DFT results

Q: What does v2-sregTM give for a (110) slab of cubic MgIrAgIn (F-43m) (film 4.6 angstroms in thickness)?
A: The electron work function is 4.02 eV.

Q: What does PBEsol give for a (101)-oriented film of ScTa2Ga4 (thickness ≈ 13 Å, indices referred to the ordered cell)?
A: The electron work function is 4.58 eV.

Task: estimate the PBEsol result for a (100) slab of tetragonal BaCa (P4/nmm) (film 14.0 angstroms in thickness).
Answer: electron work function 2.55 eV

Task: estimate the r²SCAN+D3(BJ) result for a (101) slab of tetragonal CaSc4Zn5 (P4/mmm) (film 9.9 angstroms in thickness).
Answer: electron work function 3.48 eV

Task: estimate the TM result for a (100) slab of monoclinic PdAu6In2 (C2/m) (film 8.9 angstroms in thickness).
Answer: electron work function 4.49 eV

Q: What does LDA give for a (010) slab of orthorhombic gersdorffite (nickel arsenic sulfide) (film 11.2 angstroms in thickness)?
A: The electron work function is 4.92 eV.

Q: What does r2SCAN give for a (100) slab of tetragonal HfZrAg (P4/nmm) (film 7.7 angstroms in thickness)?
A: The electron work function is 3.41 eV.

Experiment gives Na (Im-3m) a work function of 2.75 eV (very pure sample).
Task: estimate the mBEEF result for a (111) slab of body-centered cubic sodium (film 4.8 angstroms in thickness) (remark: doubtful: the k-mesh, or the interpolation on it, may be too coarse).
Answer: electron work function 2.78 eV

Task: estimate the HISS result for the (100) surface of MoPt4 (I4/m) (15.5 Å film).
Answer: electron work function 5.27 eV

Task: estimate the HSE06 result for the (010) surface of Au2Al (Cmc21) (4.4 Å film).
Answer: electron work function 4.54 eV

Q: What does r2SCAN give for a (010) film of CaNiAl (about 8 Å thick (on the ordered crystal's own axes), with Pt for the outermost Ni)?
A: The electron work function is 3.16 eV.

Task: estimate the HSE06 result for a (001) slab of monoclinic V4W5 (C2/m) (film 6.5 angstroms in thickness).
Answer: electron work function 3.46 eV

Task: estimate the PBEsol result for a 2D slab of Nb3VTe8 (remark: not the ground state).
Answer: electron work function 4.62 eV

Task: estimate the r²SCAN+D3(BJ) result for a 2D slab of trigonal LaGeI (P-3m1) (number of layers: 2) (remark: doubtful).
Answer: electron work function 4.16 eV

Q: What does SG4 give for the (101) surface of Pd5Zn4Al (P4/mmm) (9.0 Å film)?
A: The electron work function is 4.16 eV.

Q: What does PBEsol give for a (10-10) slab of rhombohedral Sc3Rh4Zn (R-3m) (film 6.4 angstroms in thickness)?
A: The electron work function is 3.88 eV.